DFT results

the aqueous reaction HF + Sn(OH)3(OSnF(OH)2) → SnF2(OH)2 + Sn(OH)4, undissociated molecules at 1 mol/L in pure water, no explicit solvent
functional: PBE0-D3(BJ)/SMD//B3LYP-D4
remark: checked against only a few measurements; the continuum hydrates HF too weakly
Gibbs free energy of reaction at 25 °C: -24.3 kJ/mol

the aqueous reaction H2O + Si(OH)(OSiH3)(NHSiH3)2 → SiH3(NH2) + Si(OH)2(OSiH3)(NHSiH3), undissociated molecules at 1 mol/L in pure water, no explicit solvent
functional: r2SCAN-D4/SMD//B3LYP-D4
remark: checked against only a few measurements
Gibbs free energy of reaction at 25 °C: -39.4 kJ/mol

the aqueous reaction H2O2 + SiH(OH)(GeH3)(SiH3) → H2O + Si(OH)2(GeH3)(SiH3), undissociated molecules at 1 mol/L in pure water, no explicit solvent
functional: r2SCAN-D4/SMD//B3LYP-D4
remark: checked against only a few measurements
Gibbs free energy of reaction at 25 °C: -427.9 kJ/mol

aqueous-phase reaction between HF and Si(NH$_{2}$)$_{3}$(NHSiF$_{3}$) forming SiF$_{3}$(NH$_{2}$) and SiF(NH$_{2}$)$_{3}$, 1 M undissociated species in pure water, implicit solvent only
functional: ωB97M-V/SMD//B3LYP-D4
remark: checked against only a few measurements; the continuum hydrates HF too weakly
Gibbs free energy of reaction at 25 °C: -84.9 kJ/mol
change in electronic energy on reaction: -67.7 kJ/mol

aqueous-phase reaction between SiCl$_{4}$ and H$_{2}$O forming HCl and SiCl$_{3}$(OH), 1 M undissociated species in pure water, implicit solvent only
functional: ωB97M-V/SMD//B3LYP-D4
remark: checked against only a few measurements
Gibbs free energy of reaction at 25 °C: -26.4 kJ/mol
change in electronic energy on reaction: -12.6 kJ/mol

the aqueous reaction Si(NH2)3(NHBH2) + H2O → BH2(NH2) + Si(OH)(NH2)3, undissociated molecules at 1 mol/L in pure water, no explicit solvent
functional: LC-ωPBE-D3(BJ)/SMD//B3LYP-D4
remark: checked against only a few measurements
Gibbs free energy of reaction at 25 °C: -55.7 kJ/mol

the aqueous reaction H3PO4 + SiH2(SiH3)2 → P(O)(OH)2(OSiH(SiH3)2) + H2, undissociated molecules at 1 mol/L in pure water, no explicit solvent
functional: DLPNO-CCSD(T)/CBS//B3LYP-D4 plus ωB97M-V/SMD solvation
remark: checked against only a few measurements
Gibbs free energy of reaction at 25 °C: -38.8 kJ/mol

aqueous-phase reaction between Si(OH)$_{2}$(CH$_{3}$)(OSiH$_{3}$) and NH$_{2}$OH forming Si(OH)$_{2}$(CH$_{3}$)(ONH$_{2}$) and SiH$_{3}$(OH), 1 M undissociated species in pure water, implicit solvent only
functional: r2SCAN-D4/SMD//B3LYP-D4
remark: checked against only a few measurements
Gibbs free energy of reaction at 25 °C: 17.5 kJ/mol

aqueous reaction HF + H16Si10 (SMILES [SiH2]1[SiH]2[SiH2][SiH]3[SiH2][SiH]1[SiH2][SiH]([SiH2]2)[SiH2]3) → H15FSi10 (SMILES F[SiH]1[SiH]2[SiH2][SiH]3[SiH2][SiH]([SiH2]2)[SiH2][SiH]1[SiH2]3) + H2, 1 M undissociated species in pure water, implicit solvent only
functional: ωB97M-V/SMD//B3LYP-D4
remark: checked against only a few measurements; the continuum hydrates HF too weakly
Gibbs free energy of reaction at 25 °C: -75.1 kJ/mol
change in electronic energy on reaction: -72.4 kJ/mol

the aqueous reaction H2O2 + SiH2(GeH3)2 → SiH2(OOH)(GeH3) + GeH4, undissociated molecules at 1 mol/L in pure water, no explicit solvent
functional: PBE0-D3(BJ)/SMD//B3LYP-D4
remark: checked against only a few measurements
Gibbs free energy of reaction at 25 °C: -25.5 kJ/mol

the aqueous reaction SiF3(NHSiH3) + H2O → SiH3(NH2) + SiF3(OH), undissociated molecules at 1 mol/L in pure water, no explicit solvent
functional: ωB97M-V/SMD//B3LYP-D4
remark: checked against only a few measurements
Gibbs free energy of reaction at 25 °C: -30.4 kJ/mol
change in electronic energy on reaction: -14.7 kJ/mol

aqueous-phase reaction between HF and In(OH)$_{2}$(AsH$_{2}$)(H$_{2}$O) forming AsH$_{3}$ and InF(OH)$_{2}$(H$_{2}$O), 1 M undissociated species in pure water, implicit solvent only
functional: ωB97M-V/C-PCM//B3LYP-D4
remark: checked against only a few measurements
Gibbs free energy of reaction at 25 °C: 1.5 kJ/mol

reaction of [SiH$_{2}$(OH)(BH$_{3}$)]⁻ with H$_{2}$O$_{2}$ in water to give [SiH$_{2}$(OH)(OBH$_{3}$)]⁻ and H$_{2}$O, 1 M undissociated species in pure water, implicit solvent only
functional: LC-ωPBE-D3(BJ)/SMD//B3LYP-D4
remark: checked against only a few measurements
Gibbs free energy of reaction at 25 °C: -468.9 kJ/mol

formation of Zr(OH)$_{3}$(OP(O)(OH)$_{2}$) and Si(OH)$_{4}$ from Zr(OH)$_{3}$(OSi(OH)$_{3}$) and H$_{3}$PO$_{4}$ in water, 1 M undissociated species in pure water, implicit solvent only
functional: ωB97M-V/C-PCM//B3LYP-D4
remark: checked against only a few measurements
Gibbs free energy of reaction at 25 °C: 2.7 kJ/mol

aqueous reaction HOOCCOOH + Ta(O)(OH)2(OTa(O)(OH)2) → Ta(O)(OH)2(OC(O)(C(O)(OH))) + Ta(O)(OH)3, 1 M undissociated species in pure water, implicit solvent only
functional: DLPNO-CCSD(T)/CBS//B3LYP-D4 plus ωB97M-V/SMD solvation
remark: checked against only a few measurements
Gibbs free energy of reaction at 25 °C: 22.3 kJ/mol

aqueous reaction HF + H15FOSi10 (SMILES O[Si]1(F)[SiH]2[SiH2][SiH]3[SiH2][SiH]([SiH2]2)[SiH2][SiH]1[SiH2]3) → H16F2OSi10 (SMILES O[Si](F)(F)[SiH]1[SiH2][SiH]2[SiH2][SiH2][SiH2][SiH]([SiH2]2)[SiH2]1), 1 M undissociated species in pure water, implicit solvent only
functional: r2SCAN-D4/SMD//B3LYP-D4
remark: checked against only a few measurements; the continuum hydrates HF too weakly
Gibbs free energy of reaction at 25 °C: -106.1 kJ/mol

the aqueous reaction H2SO4 + Ge(OH)3(OGe(OH)3) → S(O)2(OH)(OGe(OH)3) + Ge(OH)4, undissociated molecules at 1 mol/L in pure water, no explicit solvent
functional: ωB97M-V/SMD//B3LYP-D4
remark: checked against only a few measurements
Gibbs free energy of reaction at 25 °C: -2.1 kJ/mol
change in electronic energy on reaction: 1.5 kJ/mol

the aqueous reaction HF + SiHF(GeH3)2 → SiHF2(GeH3) + GeH4, undissociated molecules at 1 mol/L in pure water, no explicit solvent
functional: DLPNO-CCSD(T)/CBS//B3LYP-D4 plus ωB97M-V/SMD solvation
remark: checked against only a few measurements; the continuum hydrates HF too weakly
Gibbs free energy of reaction at 25 °C: -120.6 kJ/mol

the aqueous reaction H2O2 + InCl2(SbH2)(H2O) → H2O + InCl2(OSbH2)(H2O), undissociated molecules at 1 mol/L in pure water, no explicit solvent
functional: r2SCAN-D4/SMD//B3LYP-D4
remark: checked against only a few measurements
Gibbs free energy of reaction at 25 °C: -270.6 kJ/mol

the aqueous reaction S(O)2(OH)(OOH) + GeH2(SiH3)2 → H2SO4 + GeH2(SiH3)(OSiH3), undissociated molecules at 1 mol/L in pure water, no explicit solvent
functional: ωB97M-V/C-PCM//B3LYP-D4
remark: checked against only a few measurements
Gibbs free energy of reaction at 25 °C: -437.7 kJ/mol

aqueous reaction CH3C(O)OOH + H8OSi4 (SMILES O[SiH]1[SiH2][SiH2][SiH2]1) → CH3COOH + H8O2Si4 (SMILES O[SiH]1O[SiH2][SiH2][SiH2]1), 1 M undissociated species in pure water, implicit solvent only
functional: LC-ωPBE-D3(BJ)/SMD//B3LYP-D4
remark: checked against only a few measurements
Gibbs free energy of reaction at 25 °C: -547.5 kJ/mol

aqueous-phase reaction between H$_{2}$O$_{2}$ and Si(GeH$_{3}$)$_{2}$(OSiH$_{3}$)$_{2}$ forming H$_{2}$O and Si(GeH$_{3}$)(OGeH$_{3}$)(OSiH$_{3}$)$_{2}$, 1 M undissociated species in pure water, implicit solvent only
functional: DLPNO-CCSD(T)/CBS//B3LYP-D4 plus ωB97M-V/SMD solvation
remark: checked against only a few measurements
Gibbs free energy of reaction at 25 °C: -478.1 kJ/mol

aqueous-phase reaction between H$_{2}$O and Ge(SiH$_{3}$)$_{4}$ forming Ge(OH)(SiH$_{3}$)$_{3}$ and SiH$_{4}$, 1 M undissociated species in pure water, implicit solvent only
functional: ωB97M-V/C-PCM//B3LYP-D4
remark: checked against only a few measurements
Gibbs free energy of reaction at 25 °C: 15.9 kJ/mol

aqueous-phase reaction between Si(CH$_{3}$)(OSiH$_{3}$)$_{3}$ and NH$_{2}$OH forming CH$_{4}$ and Si(ONH$_{2}$)(OSiH$_{3}$)$_{3}$, 1 M undissociated species in pure water, implicit solvent only
functional: DLPNO-CCSD(T)/CBS//B3LYP-D4 plus ωB97M-V/SMD solvation
remark: checked against only a few measurements
Gibbs free energy of reaction at 25 °C: -85.9 kJ/mol

aqueous reaction Si(CH3)3(NHSi(NH2)3) + H3PO4 → Si(CH3)3(NH2) + Si(NH2)3(OP(O)(OH)2), 1 M undissociated species in pure water, implicit solvent only
functional: LC-ωPBE-D3(BJ)/SMD//B3LYP-D4
remark: checked against only a few measurements
Gibbs free energy of reaction at 25 °C: -79.7 kJ/mol

reaction of Zr(OH)$_{3}$(NHZr(OH)$_{3}$) with HF in water to yield Zr(OH)$_{3}$(NH$_{2}$) and ZrF(OH)$_{3}$, 1 M undissociated species in pure water, implicit solvent only
functional: r2SCAN-D4/SMD//B3LYP-D4
remark: checked against only a few measurements; the continuum hydrates HF too weakly
Gibbs free energy of reaction at 25 °C: -131.0 kJ/mol

aqueous reaction Si(OH)2(OSiH3)(CH=CH2) + H2O → Si(OH)3(CH=CH2) + SiH3(OH), 1 M undissociated species in pure water, implicit solvent only
functional: LC-ωPBE-D3(BJ)/SMD//B3LYP-D4
remark: checked against only a few measurements
Gibbs free energy of reaction at 25 °C: 7.7 kJ/mol

aqueous-phase reaction between HF and SiH(NH$_{2}$)$_{2}$(SiH$_{3}$) forming SiHF(NH$_{2}$)$_{2}$ and SiH$_{4}$, 1 M undissociated species in pure water, implicit solvent only
functional: LC-ωPBE-D3(BJ)/SMD//B3LYP-D4
remark: checked against only a few measurements; the continuum hydrates HF too weakly
Gibbs free energy of reaction at 25 °C: -153.9 kJ/mol

the aqueous reaction Si(OH)3(CH3) + HF → CH4 + SiF(OH)3, undissociated molecules at 1 mol/L in pure water, no explicit solvent
functional: ωB97M-V/C-PCM//B3LYP-D4
remark: checked against only a few measurements
Gibbs free energy of reaction at 25 °C: -139.3 kJ/mol

reaction of Sb(OH)$_{2}$(OSb(OH)$_{2}$) with HCl in water to yield SbCl(OH)$_{2}$ and Sb(OH)$_{3}$, 1 M undissociated species in pure water, implicit solvent only
functional: DLPNO-CCSD(T)/CBS//B3LYP-D4 plus ωB97M-V/SMD solvation
remark: checked against only a few measurements
Gibbs free energy of reaction at 25 °C: -49.4 kJ/mol

aqueous reaction HF + Si(OH)3(OSi(OH)(OSi(OH)3)2) → Si(OH)4 + Si(OH)3(OSiF(OH)(OSi(OH)3)), 1 M undissociated species in pure water, implicit solvent only
functional: LC-ωPBE-D3(BJ)/SMD//B3LYP-D4
remark: checked against only a few measurements; the continuum hydrates HF too weakly
Gibbs free energy of reaction at 25 °C: -15.1 kJ/mol

aqueous reaction CH3COOH + In(OH)2(OIn(OH)2(H2O))(H2O) → In(OH)2(OC(O)(CH3))(H2O) + In(OH)3(H2O), 1 M undissociated species in pure water, implicit solvent only
functional: ωB97M-V/C-PCM//B3LYP-D4
remark: checked against only a few measurements
Gibbs free energy of reaction at 25 °C: 16.0 kJ/mol